DFT results

α-cristobalite SiO₂(101) slab bearing 4.9 single silanols (≡Si-OH) per square nanometer of surface, band of the C-C stretch of CH bonded to two C and Zr (the lower in wavenumber of 2 such; one mode per cell) at the reacting site after the step O-SiMe3* + ZrCp(NMe2)3 → O-Zr(C5H5)(NMe2)2* + SiMe3(NMe2) (earlier: SiMe3(NMe2) binds at O-H and loses NMe2 as HNMe2), supercell cross-section 1.6 nm² by r²SCAN+rVV10 (remark: not checked against measurements; the product may have lower forms) → IR band intensity per simulation cell (electric field along the surface normal) 0.7 km/mol
ferroelectric orthorhombic HfO₂, Mg_Hf-Mg_Hf pair, charge -1, spin 1/2, about C1 symmetry, nucleus: O with 1 O at 1.33 Å, 1 Mg at 2.06 Å and 1 Hf at 2.30 Å, with the most spin by DD-PBE0 on HSE06 geometries (remark: this charge is never the stable one; the electron may be partly the host's own; the sign means little, as η is near 1) → ¹⁷O quadrupolar coupling constant C_Q 13.7 MHz